DFT results

rhombohedral BiFeO3 (R3c) by DFT-HSE06 => computed band-gap energy 3.51 eV
KICl2 (C2/c) by DFT-r2SCAN => computed band-gap energy 2.56 eV